the reaction Ni(CH2CHCH2)(Cp)* → Ni(CH2CHCH2)* + (Cp)* on Ni/Si-terminated NiSi(111) precovered with 2.6 H per nm² (surface cell area 1.16 nm²) was studied in RPBE//rev-vdW-DF2 (remark: the layer rearranges into a higher form than its reference, and a lower one may exist; the barrier may be too high, as the path starts above the reactants' lowest state; DFT didn't follow the whole path; the reactant is unbound in this method, so this means little), where its Ea from the adsorbed reactant equals 0.69 eV. An O atom (bonded to 4 Zn; 3.06 Å from the defect) at an O vacancy (charge 0; the missing O was bonded to 1 Ga and 3 Zn; nearest metals Ga at 1.6 Å, Zn at 1.7 Å, Zn at 1.9 Å, Zn at 2.4 Å and Zn at 3.4 Å) in amorphous phase of In-Ga-Zn-O with 2:1:3 cation stoichiometry was studied in HSE06 on r2SCAN geometries (remark: such values missed their lab check; a learned potential made the glass), where its C_Q(¹⁷O) equals -2.63 MHz. one Ar atom on free-standing graphene with a four-atom hole (one C and its three neighbours) (noncovalently adsorbed) was studied in HSE06-D3(BJ) on r2SCAN+rVV10 geometries, where its magnetic moment from the integrated net spin density equals 1 μB. The recoil ejection of O from the surface of fluorinated α-Al₂O₃(11̄02) (8.2 terminal + 8.2 bridging F nm⁻²) (O bonded to 4 Al atoms of the slab and 2.41 Å lower than the highest atom, initial velocity along the outward normal, 1.22 nm² supercell, T = 0 K) was studied in PBEsol on r2SCAN geometries (remark: not checked against measurements), where its unrelaxed binding energy of O (cost of removal as a neutral atom, all atoms fixed) equals 10.47 eV. Within RPBE on rescaled r2SCAN geometries, a freestanding 1.14 nm thick membrane with (110) surface orientation, made of titanium silicide TiSi₂ (space group Cmcm) ([11̄0] transport at 300 K, 20-atomic-layer slab with two Si-terminated surfaces, each cleaved 0.40 Å above the underlying Si layer) (remark: not checked against measurements) is found to have a ballistic conductance per unit width of 3.66 G₀/nm, a ballistic electrical conductance divided by cross-section area of 0.247 ×10¹⁵ S/m², a ballistic conductance per area normalized to the bulk value of 1.04 and a relative conductivity σ/σ_bulk (constant-τ approximation, same τ for both) of 0.671. Within DFT-r2SCAN, Ni on Hf's site in HfSiO4 (space group I41/amd) (net spin 2 μB at charge 0 and 3 μB at charge -1) (remark: one charge would lose its carrier to a band) is found to have a ΔQ (0/-1) of 6.70 amu^½ Å and a largest shift in atomic position between the relaxed 0 and -1 charge states of 0.95 angstrom. Mo_Zr at the prismatic ⟨a⟩ edge dislocation in Zr (space group P6₃/mmc) (Burgers vector b = 1/3⟨11-20⟩, dislocation line ∥ [0001], glide plane (11̄00), defect spacing along the line 10.2 Å) was studied in r2SCAN on PBEsol geometries (remark: this method missed its lab check in other metals), where its segregation energy to the dislocation, sign chosen so that positive means attraction equals 1.23 eV. Within HSE06 on r2SCAN geometries, S substituting for C at the Si core of a 30° Shockley partial in SiC (space group F4̄3m) (Burgers vector 1/6⟨112⟩, line along ⟨110⟩, glide plane (111), core structure: glide set, with its core atoms paired along the line, one defect per 12.3 Å of line) (remark: not checked against measurements) is found to have a stable q (core site, EF − EV = Eg/2) of 2 e, a lowest-formation-energy charge state in the bulk crystal, EF at midgap of 2 e and a core-site defect level (+2/+1) above bulk Ev of 2.12 eV. The etch step COF2(g) → COF (on 1 Cu and 1 O) + F (on 2 Cu), with the surface's Cu-Cu formed, and Cu-Cu, Cu-Cu, Cu-O and Cu-O parted (COF2 breaking its C-F bond) on clean Cu₂O(111) (1.24 nm² surface cell) was studied in r2SCAN+rVV10 (remark: not checked against measurements; the path starts from an adduct; the reference surface relaxed to a lower form; the saddle covers only a later part of the step; the surface is metastable, as it has a lower form), where its ΔE‡ relative to the adsorbed state equals 0.22 eV, its transition state energy with respect to the separated reactants equals -0.64 eV and its overall barrier height, max(Ej − Ei) for state j after state i equals 0.22 eV. Within DFT-HSE06, an O interstitial defect near the Al₂O₃–GaN(0001) interface (d = 2.9 Å into a-Al₂O₃ from interface 2 (GaN N face (0001̄) / Al₂O₃), 2×Al + 1×O in the 0 state, 4×Al in the -2 state) (remark: one site in one model; its depth differs with its charge; this method missed its lab check; includes rebonding) is found to have a ΔQ (0/-2) of 16.1 amu^½ Å. A Zn–Ga defect pair (Zn(Ga)–Ga(As)) in zinc-blende GaAs (space group F4̄3m) (charge-state-specific ground-state geometry) was studied in DFT-r2SCAN (remark: the spin is unsure; one charge would lose its carrier to a band), where its charge-state transition level (1+/0) referenced to the VBM equals -0.04 eV, its pressure dependence of the (+1/0) level above EV, d(ET − EV)/dP equals -6 meV/GPa and its d(EC − ET)/dp, +1/0 level equals 117 meV/GPa. Within DFT-r2SCAN, an H atom (neighbours Ga at 1.59 Å (which has 3 O), Ga at 1.96 Å (4 O); nearest O at 2.20 and 2.61 Å) at an O vacancy holding one H (charge +1; as H on metal; the missing O was bonded to 3 Ga; nearest metals Ga at 1.8 Å, Ga at 1.9 Å, Ga at 2.2 Å, Ga at 3.6 Å and Ga at 3.8 Å) in In-Ga-O in the amorphous phase (In:Ga at. ratio 1:5) (remark: such values missed their lab check, which had only other elements; a learned potential made the glass) is found to have a ²H quadrupole coupling C_Q (eQV_zz/h) of 0.073 MHz and a quadrupolar asymmetry of 0.33. Within r2SCAN+rVV10, a surface N atom (bonded to 2 H and 2 Si; donating 2 H bonds to O; 1.3 Å below the adsorbate-free surface's top heavy atom) beside intact adsorbed ZrCl4 on β-Si₃N₄ (0001) facet functionalized with OH at 6.0/nm² and NH at 6.0/nm² (θ = 0.67 nm⁻²) (remark: the surface is metastable, as it has a lower form; a bond of the surface opens) is found to have a r(N-H) of 1.03 angstrom, a r(N-Si) of 1.84 angstrom and a shortest H···O distance as hydrogen-bond donor of 1.87 angstrom. an antiparallel bilayer of H-WTe2 on PtS2 sliding from AbC AcA to AbC BaB stacking (sites lettered from the bottom, anions in capitals, strained to a common lattice) was studied in DFT (LDA) (remark: not checked against measurements), where its lattice constant equals 3.496 angstrom, its change in the electrostatic potential jump, upper minus lower vacuum equals -275.3 mV, its half the magnitude of the change in 2D out-of-plane polarization on switching equals 1.219 pC/m, its sliding barrier (out of AbC AcA stacking) equals 51.38 meV per unit cell, its sliding barrier per area (out of AbC AcA stacking) equals 4.853 meV/Å² and its barrier height for sliding out of AbC BaB stacking equals 15.19 meV per unit cell. the surface reaction SiH₂I₂_ad → SiHI₂_ad + H_ad on Si-terminated TaSi₂(101̄2) in the presence of 6.5 coadsorbed I per nm² (surface cell area 1.53 nm²) was studied in optB88-vdW//rev-vdW-DF2 (remark: the same calculation in rev-vdW-DF2 missed its lab check on clean surfaces' barriers; the barrier may be far too high, as the path may not begin at the reactant's lowest pose; the surface itself rearranges; the search may have missed a lower arrangement of the layer; a lower path, on which other bonds change too, may exist; any barrier to entering the layer is left out), where its ETS − E(gas-phase reactant) equals 1.74 eV. Within DFT-r2SCAN, Ta on the Al site at the (112)[11̄0] symmetric tilt grain boundary in θ-CuAl₂ (Al substitutional site, 2.8 Å off the boundary plane, 1 solute/0.83 nm²) (remark: not checked against measurements) is found to have a segregation energy relative to a substitutional site in bulk CuAl₂ (negative = favorable segregation) of -0.34 eV.